{"formula": "BaPd intermetallic", "sg": "Pnma", "xc": "r²SCAN", "dNN(Pd–Pd) [Å]": 2.86, "minimum Ba–Pd interatomic distance [Å]": 3.31}
{"formula": "SrNi2Rh", "sg": "R3m", "xc": "r²SCAN", "lightness (L*)": 79, "a* value": 0.00, "colour coordinate b*": 3, "C* value in CIELAB color space": 3}
{"formula": "Sr₁₁InSb₉ (strontium indium antimonide)", "sg": "Iba2", "case": "recoil-free γ-ray resonance absorption by antimony-121", "xc": "r2SCAN+rVV10", "average isomer shift relative to InSb [mm/s]": 0.88}
{"formula": "La₆CoRh₂Ir intermetallic", "sg": "R3", "xc": "r²SCAN", "interband part of Im ε(ω) at a photon energy of 3 eV": 15, "interband part of Im ε(ω) at a photon energy of 5 eV": 6.7}